DFT results

| compound | symmetry | theory | result |
|---|---|---|---|
| TiCo3Si2 | P6/mmm | PBE | mean atomic volume 12.3 Å³/atom |
| lanthanum orthotantalate | #88 | HSE06 | calculated smallest direct band-gap energy Eg,dir 6.53 eV |
| TlCo2RuO6 | P312 | r²SCAN | maximum local magnetic moment 1.50 μ_B; μ_0M_s 0.00 T; energy advantage of parallel spin alignment over the best alternative arrangement -4 meV per magnetic atom |
| KNbTeO6 | Pnma | r²SCANh | calculated electronic band gap 4.09 eV |